Simulation summary

Within r2SCAN, A15 Cr3Ge is found to have an a-axis length of 4.539 Å, a ρ_calc of 8.119 g/cc and an avg. NN distance rNN of 2.336 Å. In experiments on it, a = 4.623 Å (β-W type) and the density is 7.28 g/cm³ (cubic). ZnNa2SiSe4 in I-4, no. 82 (at 2 GPa) was studied in PBEsol, where its a-axis length equals 6.700 Å, its lattice constant c equals 8.309 Å, its ρ_calc equals 4.054 g/cc and its avg. NN distance rNN equals 2.441 Å. Within r2SCAN, Sc2Y2O in P4/mmm, no. 123 (at 8 GPa) is found to have an a-axis length of 4.864 Å, a lattice constant c of 4.199 Å, a ρ_calc of 4.742 g/cc, an avg. NN distance rNN of 2.455 Å, a shortest O nearest-neighbour distance of 2.100 Å and a maximum first-shell O–neighbour separation r_max of 2.100 Å. Within r2SCAN, SnSi3C2Ge2 in P-4m2 is found to have an a-axis length of 3.094 Å, a lattice constant c of 13.68 Å, a ρ_calc of 4.722 g/cc and an avg. NN distance rNN of 2.176 Å.